Computed values

GeSeS [P2/m]; r²SCAN+D3(BJ) (remark: without LO-TO splitting); highest zone-center phonon 360 cm-1